First-principles data

| compound | symmetry | theory | result |
|---|---|---|---|
| Ag12Zn3Ga | P4/mmm | DFT (r2SCAN) | interband ε2 (3 eV) 2.5; interband ε2 (5 eV) 3.9 |
| LaPtAuAl5 | No. 44 | DFT (r2SCAN) | interband ε2 (0.5 eV) 38; interband ε2 (0.75 eV) 21; interband ε2 (1 eV) 25; interband ε2 (1.25 eV) 25; interband ε2 (1.5 eV) 27; interband ε2 (2 eV) 28 |
| Mg4Rh2GeSi | No. 187 | DFT (r2SCAN) | interband ε2 (0.5 eV) 4.6; interband ε2 (0.75 eV) 22; interband ε2 (1 eV) 19; interband ε2 (1.25 eV) 17; interband ε2 (1.5 eV) 13; interband ε2 (2 eV) 15 |
| MgNb2Ir2 | No. 127 | DFT (r2SCAN) | interband ε2 (3 eV) 18; interband ε2 (5 eV) 15 |
| BaFeC | No. 129 | r²SCAN+rVV10 | interband ε2 (0.5 eV) 39; interband ε2 (0.75 eV) 27; interband ε2 (1 eV) 17; interband ε2 (1.25 eV) 13; interband ε2 (1.5 eV) 13; interband ε2 (2 eV) 14 |
| Y6CoIn2 | Fm-3m | DFT (r2SCAN) | interband ε2 (3 eV) 14; interband ε2 (5 eV) 8.0 |
| BaCaBi | No. 139 | r²SCAN+rVV10 | interband ε2 (3 eV) 13; interband ε2 (5 eV) 6.2 |
| RuZnGe4 | No. 140 | DFT (r2SCAN) | interband ε2 (3 eV) 26; interband ε2 (5 eV) 15 |
| Ca2MgRh2 | No. 127 | DFT (r2SCAN) | interband ε2 (3 eV) 13; interband ε2 (5 eV) 3.9 |
| Tb3Ag3Ga8 | Immm | DFT (r2SCAN) | interband ε2 (3 eV) 21; interband ε2 (5 eV) 6.5 |
| VMo2B2 | P4/mbm | DFT (r2SCAN) | interband ε2 (3 eV) 18; interband ε2 (5 eV) 14 |
| Sc3Ru3GeSi2 | No. 189 | DFT (r2SCAN) | interband ε2 (3 eV) 22; interband ε2 (5 eV) 8.3 |